Crystal & Symmetry & Functional & θ$_{D}$ from the mean sound velocity [K] \\
\hline
V$_{2}$MgCaO$_{7}$ & C2, #5 & HSE06 & 406.2 \\